| Formula | Space group | System | Method | Remark | Calculated band-gap energy [eV] |
|---|---|---|---|---|---|
| ordered Hf0.6Ti0.4Se1.4Te0.6 | P3m1 | - | HSE06+D3(BJ) | - | 0.00 |
| Ba3SnO5 | P-43m | - | GW (G0W0 from HSE06) | - | 3.21 |
| Pb3Cd3S2Te4 | P4mm | - | hybrid DFT (HSE06) | - | 0.00 |
| As4Al2NSb5 | Pm | on the lattice of In4Al2NSb5 | DFT (r2SCAN) | - | 0.00 |
| LiTiRhPb | F-43m | - | rVV10 | - | 0.97 |
| C4H10Cl2N10Zn | C2/c | (001) plane strained biaxially by +3.6% | r²SCAN+D3(BJ) | - | 4.65 |
| Pd6Cu2B | Fm-3m | - | DFT (r2SCAN) | - | 0.00 |
| HfSn4S4Se6 | P3m1 | (0001) plane strained biaxially by +1% | DFT-LDA | - | 0.39 |
| As4Se2S3 | C2/c | uniaxial ε_[100] = -3.6%, ε⊥ = 0 | HSE06+D3(BJ) | - | 1.23 |
| RuCoCuAl | P4mm | sheared by +2.25% between the [001] and [110] axes | HSE12s | - | 0.00 |
| Zr3AlN | Cmcm | uniaxially strained by +2% along [010] | hybrid DFT (HSE06) | - | 0.00 |
| TlPS3 | Immm | - | rSCAN | - | 2.02 |
| HfVPb3S10 | P3m1 | keeping the HfVSn3S10 lattice | rev-vdW-DF2 | - | 0.00 |
| Y3MnAl3SiGe | P-6 | ferromagnetic | DFT (PBEsol) | - | 0.00 |
| Mn2Co4SiGe | P4/mmm | - | hybrid DFT (HSE06) | - | 0.00 |
| Mg3Zn4S5Se2 | R3m | - | hybrid DFT (HSE06) | - | 3.04 |
| C15Bi2O15W3 | P-1 | under 1 GPa | r²SCAN+rVV10+SOC | doubtful: the cell isn't fully relaxed | 1.84 |
| Cu2ZnSiTe2Se2 | Fmm2 | at 8 GPa | hybrid DFT (HSE06) | - | 1.07 |
| RbSiTe2 | I4/mcm | - | LAK | - | 0.00 |
| MoWPt4Si6 | Pm | -3% biaxial strain in the (001) plane | DFT (r2SCAN) | - | 0.00 |
| anti-Ruddlesden–Popper Ca4As2O | I4/mmm | (100) plane strained biaxially by +0.75% | hybrid DFT (HSE06) | - | 1.99 |
| WPt6Ti5 | Cmmm | - | r²SCAN+D3(BJ) | - | 0.00 |
| MoPtGa | Cmmm | -1% uniaxial strain along [100] | HISS+SOC | - | 0.00 |
| Li2CdSiTe4 | I-42m | - | hybrid DFT (HSE06) | - | 2.12 |
| C14H12N2O4 | P-1 | -1.6% biaxial strain in the (001) plane | DFT-LDA | - | 2.92 |
| C7H7IN2O | P-1 | under 2 GPa | r²SCAN+rVV10+SOC | - | 3.74 |
| Ta3NbO6 | P-1 | -1.2% uniaxial strain along [100] | SOGGA | - | 0.43 |
| MgAg2ZrSe4 | I-4 | (001) plane strained biaxially by +2.4% | mBJ | - | 2.03 |
| Sc6WO12 | R-3 | +2.4% biaxial strain in the (0001) plane, other dimensions held | DFT (PBEsol) | - | 3.11 |
| ordered TiS0.4Se0.8Te0.8 | P3m1 | - | hybrid DFT (HSE06) | - | 0.00 |
| SrRuAs | P4/nmm | - | HSE06+D3(BJ) | - | 0.00 |
| MoPSb | Cmc21 | -2.4% biaxial strain in the (100) plane, other dimensions held | DFT-LDA | - | 0.00 |